First-principles data

MnFeCo6 [No. 38] by r²SCAN => bulk modulus 191 GPa